Computed values

When the reaction Zn* + TMEDA(g) → Zn(TMEDA)* (TMEDA = tetramethylethylenediamine) at a top Zn atom (originally bonded to 5 F) on ZnF2(110) (surface unit cell of 1.65 nm²) is calculated with RPBE//r²SCAN+rVV10 (remark: not checked against measurements), the reaction energy of the ligand's uptake is -0.29 eV.